Simulation summary

CaAl2Si2-type BaMg2As2, (10-11) surface, outermost layer Mg, subsurface As; r2SCAN+rVV10; surface energy per unit area: 0.60 J/m2
SrMg4Au (space group Pmma, #51), (100) surface, outermost layer a half-occupied layer of Mg, subsurface Mg and SrMgAu; r2SCAN; surface energy per unit area: 0.83 J/m2
BaVS3 (space group Cmc2_1, #36), (010) surface, outermost layer S, subsurface Ba; r2SCAN; surface energy per unit area: 0.35 J/m2
Magnéli phase V5O9, (001) surface, outermost layer O, subsurface V2O and O; r2SCAN; surface energy per unit area: 1.32 J/m2